Task: estimate the r²SCAN result for Al3Sc2 in Fdd2, no. 43.
Answer: particle elongation (Gibbs–Wulff construction) 1.03, Wulff shape flatness 1.023, fractional area of the dominant set of symmetry-equivalent faces on the Wulff polyhedron 27 %, mean specific surface energy of the Wulff polyhedron 1.41 J/m2, 5 nm particle formation energy -0.243 eV atom⁻¹ and equilibrium crystal shape (ECS) sphericity Ψ 0.97

Task: estimate the r2SCAN+rVV10 result for ZrVP in Pnma.
Answer: particle elongation (Gibbs–Wulff construction) 1.04, Wulff shape flatness 1, fractional area of the dominant set of symmetry-equivalent faces on the Wulff polyhedron 25 %, mean specific surface energy of the Wulff polyhedron 2.495 J/m2, 5 nm particle formation energy -0.947 eV atom⁻¹ and equilibrium crystal shape (ECS) sphericity Ψ 0.96

Task: estimate the r²SCAN result for Mo3N2 in R-3m, no. 166.
Answer: particle elongation (Gibbs–Wulff construction) 1.033, Wulff shape flatness 1, fractional area of the dominant set of symmetry-equivalent faces on the Wulff polyhedron 22 %, mean specific surface energy of the Wulff polyhedron 2.75 J/m2, 5 nm particle formation energy -0.181 eV atom⁻¹ and equilibrium crystal shape (ECS) sphericity Ψ 0.96

Q: What does r2SCAN+rVV10 give for Y5Ir2O12 in C2/m?
A: The particle elongation (Gibbs–Wulff construction) is 1.14, the Wulff shape flatness is 1.18, the fractional area of the dominant set of symmetry-equivalent faces on the Wulff polyhedron is 41 %, the mean specific surface energy of the Wulff polyhedron is 1.446 J/m2, the 5 nm particle formation energy is -2.765 eV atom⁻¹ and the equilibrium crystal shape (ECS) sphericity Ψ is 0.91.

Q: What does r2SCAN+rVV10 give for La2AuIn3 in Pmm2?
A: The particle elongation (Gibbs–Wulff construction) is 1.01, the Wulff shape flatness is 1.23, the fractional area of the dominant set of symmetry-equivalent faces on the Wulff polyhedron is 42 %, the mean specific surface energy of the Wulff polyhedron is 1.007 J/m2, the 5 nm particle formation energy is -0.526 eV atom⁻¹ and the equilibrium crystal shape (ECS) sphericity Ψ is 0.94.

Task: estimate the r²SCAN result for AlV4C3 MAX phase.
Answer: particle elongation (Gibbs–Wulff construction) 1.21, Wulff shape flatness 1, fractional area of the dominant set of symmetry-equivalent faces on the Wulff polyhedron 43 %, mean specific surface energy of the Wulff polyhedron 2.36 J/m2, 5 nm particle formation energy -0.407 eV atom⁻¹ and equilibrium crystal shape (ECS) sphericity Ψ 0.92

Task: estimate the r²SCAN result for ZnRh5Sc2B2 in P4/mbm, no. 127.
Answer: particle elongation (Gibbs–Wulff construction) 1, Wulff shape flatness 1.01, fractional area of the dominant set of symmetry-equivalent faces on the Wulff polyhedron 33 %, mean specific surface energy of the Wulff polyhedron 2.18 J/m2, 5 nm particle formation energy -0.665 eV atom⁻¹ and equilibrium crystal shape (ECS) sphericity Ψ 0.97

Q: What does r²SCAN give for orthorhombic triiron boride?
A: The particle elongation (Gibbs–Wulff construction) is 1.02, the Wulff shape flatness is 1.02, the mean specific surface energy of the Wulff polyhedron is 2.68 J/m2, the 5 nm particle formation energy is 0.046 eV atom⁻¹ and the equilibrium crystal shape (ECS) sphericity Ψ is 0.97.

Q: What does r²SCAN give for grossite CA2 (remark: with most of the surface rearranged)?
A: The particle elongation (Gibbs–Wulff construction) is 1.17, the Wulff shape flatness is 1.489, the fractional area of the dominant set of symmetry-equivalent faces on the Wulff polyhedron is 29 %, the mean specific surface energy of the Wulff polyhedron is 1.31 J/m2, the 5 nm particle formation energy is -3.181 eV atom⁻¹ and the equilibrium crystal shape (ECS) sphericity Ψ is 0.90.

Task: estimate the r²SCAN result for Ba(OH)2·3H2O in Pnma, no. 62.
Answer: particle elongation (Gibbs–Wulff construction) 1.19, Wulff shape flatness 1.033, fractional area of the dominant set of symmetry-equivalent faces on the Wulff polyhedron 35 %, mean specific surface energy of the Wulff polyhedron 0.30 J/m2, 5 nm particle formation energy -1.361 eV atom⁻¹ and equilibrium crystal shape (ECS) sphericity Ψ 0.88

Task: estimate the r²SCAN result for ScSi3 in Cmcm, no. 63.
Answer: particle elongation (Gibbs–Wulff construction) 1.07, Wulff shape flatness 1.06, fractional area of the dominant set of symmetry-equivalent faces on the Wulff polyhedron 33 %, mean specific surface energy of the Wulff polyhedron 1.17 J/m2, 5 nm particle formation energy -0.168 eV atom⁻¹ and equilibrium crystal shape (ECS) sphericity Ψ 0.95

Task: estimate the r²SCAN result for ZrSc2Te4 in C2/m, no. 12.
Answer: particle elongation (Gibbs–Wulff construction) 1.02, Wulff shape flatness 2.43, fractional area of the dominant set of symmetry-equivalent faces on the Wulff polyhedron 55 %, mean specific surface energy of the Wulff polyhedron 0.39 J/m2, 5 nm particle formation energy -1.192 eV atom⁻¹ and equilibrium crystal shape (ECS) sphericity Ψ 0.77

Q: What does r2SCAN+rVV10 give for Dy3Se2 in R-3m, no. 166?
A: The particle elongation (Gibbs–Wulff construction) is 1.2, the Wulff shape flatness is 1, the fractional area of the dominant set of symmetry-equivalent faces on the Wulff polyhedron is 97 %, the mean specific surface energy of the Wulff polyhedron is 0.82 J/m2 and the 5 nm particle formation energy is -1.448 eV atom⁻¹.

Q: What does r²SCAN give for NiHf2Ge2 in C2/m, no. 12?
A: The particle elongation (Gibbs–Wulff construction) is 1.05, the Wulff shape flatness is 1.05, the fractional area of the dominant set of symmetry-equivalent faces on the Wulff polyhedron is 23.4 %, the mean specific surface energy of the Wulff polyhedron is 1.78 J/m2, the 5 nm particle formation energy is -0.503 eV atom⁻¹ and the equilibrium crystal shape (ECS) sphericity Ψ is 0.94.

Q: What does r²SCAN give for Ga2Ti7O6 in C2/m?
A: The particle elongation (Gibbs–Wulff construction) is 1.21, the Wulff shape flatness is 1.069, the fractional area of the dominant set of symmetry-equivalent faces on the Wulff polyhedron is 36 %, the mean specific surface energy of the Wulff polyhedron is 1.36 J/m2, the 5 nm particle formation energy is -2.214 eV atom⁻¹ and the equilibrium crystal shape (ECS) sphericity Ψ is 0.87.

Q: What does r²SCAN give for Y7LaO12 in C2/c, no. 15?
A: The particle elongation (Gibbs–Wulff construction) is 1.001, the Wulff shape flatness is 1, the fractional area of the dominant set of symmetry-equivalent faces on the Wulff polyhedron is 50 %, the mean specific surface energy of the Wulff polyhedron is 1.00 J/m2, the 5 nm particle formation energy is -3.699 eV atom⁻¹ and the equilibrium crystal shape (ECS) sphericity Ψ is 0.85.

Task: estimate the r2SCAN+rVV10 result for zinc telluride.
Answer: particle elongation (Gibbs–Wulff construction) 1, Wulff shape flatness 1, fractional area of the dominant set of symmetry-equivalent faces on the Wulff polyhedron 98 %, mean specific surface energy of the Wulff polyhedron 0.45 J/m2, 5 nm particle formation energy -0.431 eV atom⁻¹ and equilibrium crystal shape (ECS) sphericity Ψ 0.911
Experiment gives ZnTe (F-43m) a surface energy of 0.56 J/m² ((110) face, fracture energy, fracture experiments).

Q: What does r2SCAN+rVV10 give for epsilon-dititanium nitride?
A: The particle elongation (Gibbs–Wulff construction) is 1.07, the Wulff shape flatness is 1, the fractional area of the dominant set of symmetry-equivalent faces on the Wulff polyhedron is 39 %, the mean specific surface energy of the Wulff polyhedron is 2.772 J/m2, the 5 nm particle formation energy is -1.243 eV atom⁻¹ and the equilibrium crystal shape (ECS) sphericity Ψ is 0.95.

Task: estimate the r²SCAN result for TiScP in P4/nmm, no. 129.
Answer: particle elongation (Gibbs–Wulff construction) 1, Wulff shape flatness 1.19, fractional area of the dominant set of symmetry-equivalent faces on the Wulff polyhedron 43 %, mean specific surface energy of the Wulff polyhedron 1.58 J/m2, 5 nm particle formation energy -1.031 eV atom⁻¹ and equilibrium crystal shape (ECS) sphericity Ψ 0.92

Q: What does r²SCAN give for AgCo2La2 in Cmmm, no. 65?
A: The particle elongation (Gibbs–Wulff construction) is 1.02, the Wulff shape flatness is 1.391, the fractional area of the dominant set of symmetry-equivalent faces on the Wulff polyhedron is 20 %, the mean specific surface energy of the Wulff polyhedron is 0.96 J/m2, the 5 nm particle formation energy is 0.087 eV atom⁻¹ and the equilibrium crystal shape (ECS) sphericity Ψ is 0.93.

Q: What does r2SCAN+rVV10 give for In2SbAs in P-4m2?
A: The particle elongation (Gibbs–Wulff construction) is 1, the Wulff shape flatness is 1, the fractional area of the dominant set of symmetry-equivalent faces on the Wulff polyhedron is 64 %, the mean specific surface energy of the Wulff polyhedron is 0.60 J/m2, the 5 nm particle formation energy is -0.106 eV atom⁻¹ and the equilibrium crystal shape (ECS) sphericity Ψ is 0.92.

Task: estimate the r2SCAN+rVV10 result for LiRbSe in P4/nmm, no. 129.
Answer: particle elongation (Gibbs–Wulff construction) 1, Wulff shape flatness 1.88, fractional area of the dominant set of symmetry-equivalent faces on the Wulff polyhedron 41 %, mean specific surface energy of the Wulff polyhedron 0.35 J/m2, 5 nm particle formation energy -1.316 eV atom⁻¹ and equilibrium crystal shape (ECS) sphericity Ψ 0.871

Task: estimate the r²SCAN result for In2Ca4N in I41/amd, no. 141.
Answer: particle elongation (Gibbs–Wulff construction) 1.12, Wulff shape flatness 1, fractional area of the dominant set of symmetry-equivalent faces on the Wulff polyhedron 33 %, mean specific surface energy of the Wulff polyhedron 0.86 J/m2, 5 nm particle formation energy -0.630 eV atom⁻¹ and equilibrium crystal shape (ECS) sphericity Ψ 0.95

Q: What does r2SCAN+rVV10 give for InSc4Te6 in Cmcm, no. 63?
A: The particle elongation (Gibbs–Wulff construction) is 1.04, the Wulff shape flatness is 1.009, the fractional area of the dominant set of symmetry-equivalent faces on the Wulff polyhedron is 37 %, the mean specific surface energy of the Wulff polyhedron is 0.53 J/m2, the 5 nm particle formation energy is -1.097 eV atom⁻¹ and the equilibrium crystal shape (ECS) sphericity Ψ is 0.91.

Task: estimate the r²SCAN result for AlB2-type hafnium diboride.
Answer: particle elongation (Gibbs–Wulff construction) 1, Wulff shape flatness 1.016, mean specific surface energy of the Wulff polyhedron 3.18 J/m2, 5 nm particle formation energy -0.819 eV atom⁻¹ and equilibrium crystal shape (ECS) sphericity Ψ 0.94

Q: What does r2SCAN+rVV10 give for HgAs2 in P-3m1?
A: The particle elongation (Gibbs–Wulff construction) is 1, the Wulff shape flatness is 2.06, the fractional area of the dominant set of symmetry-equivalent faces on the Wulff polyhedron is 40 %, the mean specific surface energy of the Wulff polyhedron is 0.32 J/m2 and the 5 nm particle formation energy is 0.113 eV atom⁻¹.

Q: What does r²SCAN give for TiNiSi-type NiMnSi?
A: The particle elongation (Gibbs–Wulff construction) is 1.007, the Wulff shape flatness is 1.04, the fractional area of the dominant set of symmetry-equivalent faces on the Wulff polyhedron is 34 %, the mean specific surface energy of the Wulff polyhedron is 1.90 J/m2, the 5 nm particle formation energy is -0.349 eV atom⁻¹ and the equilibrium crystal shape (ECS) sphericity Ψ is 0.95.

Task: estimate the r²SCAN result for Y5Ge3 in P63/mcm, no. 193.
Answer: particle elongation (Gibbs–Wulff construction) 1, Wulff shape flatness 1.26, fractional area of the dominant set of symmetry-equivalent faces on the Wulff polyhedron 26 %, mean specific surface energy of the Wulff polyhedron 1.291 J/m2, 5 nm particle formation energy -0.676 eV atom⁻¹ and equilibrium crystal shape (ECS) sphericity Ψ 0.97

Task: estimate the r²SCAN result for Zr2YN3 in I4/mmm, no. 139.
Answer: particle elongation (Gibbs–Wulff construction) 1, Wulff shape flatness 1, mean specific surface energy of the Wulff polyhedron 1.342 J/m2, 5 nm particle formation energy -1.761 eV atom⁻¹ and equilibrium crystal shape (ECS) sphericity Ψ 0.81

Task: estimate the r2SCAN+U result for UNiO4 in Imma, no. 74.
Answer: particle elongation (Gibbs–Wulff construction) 1.09, Wulff shape flatness 1.34, fractional area of the dominant set of symmetry-equivalent faces on the Wulff polyhedron 39 %, mean specific surface energy of the Wulff polyhedron 0.87 J/m2, 5 nm particle formation energy -2.569 eV atom⁻¹ and equilibrium crystal shape (ECS) sphericity Ψ 0.91

Q: What does r²SCAN give for NiBi2O6 in P42/mnm, no. 136 (remark: with most of the surface rearranged)?
A: The particle elongation (Gibbs–Wulff construction) is 1.07, the Wulff shape flatness is 1, the fractional area of the dominant set of symmetry-equivalent faces on the Wulff polyhedron is 28 %, the mean specific surface energy of the Wulff polyhedron is 0.88 J/m2, the 5 nm particle formation energy is -0.887 eV atom⁻¹ and the equilibrium crystal shape (ECS) sphericity Ψ is 0.927.

Task: estimate the optB86b-vdW result for Zr2GeAsTe2 in P-4m2, no. 115.
Answer: particle elongation (Gibbs–Wulff construction) 1, Wulff shape flatness 4.34, fractional area of the dominant set of symmetry-equivalent faces on the Wulff polyhedron 64 %, mean specific surface energy of the Wulff polyhedron 0.51 J/m2, 5 nm particle formation energy -0.740 eV atom⁻¹ and equilibrium crystal shape (ECS) sphericity Ψ 0.66